Computed values

With MS-B86bl, we obtain for NiCu (space group Pm-3m, #221) a magnetic moment of 0.11 μB/atom.
Calculations on VBSbO (space group P4/nmm, #129) (on the lattice of VBAsO) with r2SCAN meta-GGA yield a magnetic moment of 0.65 μB/atom.
Calculations on MnFeCo3Ni3 (space group Cccm, #66) with vdW-DF2 yield a magnetic moment of 1.50 μB/atom.
Calculations on KV2S2O (space group P4/mmm, #123) with HSE03 yield a magnetic moment of 0.00 μB/atom.
With DFT (PBEsol), we obtain for Fe2InSi (space group P4/mmm, #123) (spins alternating (110) planes) a magnetic moment of 0.00 μB/atom.
With WC, we obtain for Sr2CoZnO2S2 (space group P3m1, #156) a magnetic moment of 0.38 μB/atom.
With PBEsol+SOC, we obtain for NbIrCoAl (space group P42/mmc) a magnetic moment of 0.45 μB/atom.
Calculations on Ba2GdSbO6 double perovskite with r2SCAN meta-GGA yield a magnetic moment of 0.70 μB/atom.